Computed values

| Compound | System | Theory | Remark | Result |
|---|---|---|---|---|
| amorphous SiO2 with 4.1 OH per nm² | reaction O-H* + MoO2Cl2 → O-MoO2Cl* + HCl at a full inhibitor layer of dichlorodimethylsilane (bound by SiMe2Cl2 + H* → SiC2H6Cl* + HCl; 2.8 per nm²), less one molecule per cell,, 1.45 nm² cell, gas at 10 Pa | transition-state theory on HSE06-D3(BJ)//r2SCAN+rVV10 | not checked against measurements; one patch of a glass that a learned potential made; the slab has a lower form; with estimated vibrations | log10 of the net rate per site in s⁻¹, ignoring competing reactions (250 °C) -1.7; log10 of the net rate per site in s⁻¹, ignoring competing reactions (400 °C) -1.5; log10 of the net rate per site in s⁻¹, ignoring competing reactions (550 °C) -1.3 |
| aluminum nitride (AlN) | - | DFT-r2SCAN | - | on-site force constant of Al (softest direction) 20.8 eV/Å²; on-site force constant of Al (intermediate direction) 23.0 eV/Å²; on-site force constant of Al (stiffest direction) 23.0 eV/Å² |
| bare W(110) | ordered monolayer of the phosphonic acid C11H25O3P (R-PO(OH)2 → RPO3H* + ½ H2, R = undecyl), 4.72 molecules per nm², 1 per cell | rev-vdW-DF2 | not checked against measurements | reaction energy per molecule (from the uncoated surface and the gas, negative if favourable) -3.69 eV; reaction energy per area (from the uncoated surface and the gas, negative if favourable) -17.4 eV/nm²; work function of the uncoated surface 5.07 eV |
| a free-standing (-111) film of 5 cation layers cut from monoclinic (P21/c) HfO2 | with 4 × (O added as a peroxide) on each face per 44 Å² cell | r2SCAN+rVV10 | not checked against measurements | mean bond length in cation layer 1 (counted from the surface, mean of both faces) 2.134 Å; mean bond length in cation layer 2 (counted from the surface, mean of both faces) 2.126 Å; mean bond length in cation layer 3 (counted from the surface, mean of both faces) 2.127 Å |
| non-crystalline InGaZnO<sub>4</sub> formed by cooling at 3 kelvin per picosecond | O atom (bonded to 3 In and 1 Ga; 3.13 Å from the defect) at an O vacancy holding two H (charge +2; as one H on metal and a hydroxyl; the missing O was bonded to 2 In and 1 Zn; nearest metals In at 2.1 Å, Zn at 2.1 Å, In at 2.2 Å, Ga at 2.9 Å and Zn at 3.4 Å) | DFT-r2SCAN | not checked against measurements; a learned potential made the glass; without the cell's charged background, about 0.2 eV higher per unit of positive charge; with the core hole its sign may differ | initial-state O 1s binding-energy shift (relative to its element's mean in the defect-free film) 0.49 eV; initial-state O 1s binding-energy shift (relative to the same atom without the defect) 0.24 eV |
| surface reaction CH<sub>2</sub>CC* + O* ⟶ CHCC* + OH* on the Mo(321) slab | - | rev-vdW-DF2 | - | C-H distance in the transition state (breaking bond) 1.42 Å; H-O distance in the transition state (forming bond) 1.29 Å; magnitude of the transition state's imaginary frequency (rigid slab) 1554 cm-1; net Bader charge on the adsorbate in the transition state -2.40 e; zero-point correction to the forward barrier -0.15 eV |
| amorphous indium zinc oxide with an atomic In:Zn ratio of 1:3 | O atom (bonded to 1 In and 3 Zn; 2.80 Å from the defect) at interstitial H (charge -1; as H on metal; nearest metals In at 2.0 Å, In at 2.1 Å, Zn at 2.4 Å, Zn at 2.6 Å and Zn at 2.7 Å) | HSE06 on r2SCAN geometries | such values missed their lab check; a learned potential made the glass; usually not the lowest form at this charge | quadrupole coupling C_Q of ¹⁷O -0.85 MHz |
| gas-phase dissociative electron attachment e⁻ + SiPhF3 → SiPhF2⁻ + F | - | r2SCAN-D4//ωB97X-D3(BJ) | not checked against measurements | thermochemical threshold energy at 0 K 5.18 eV |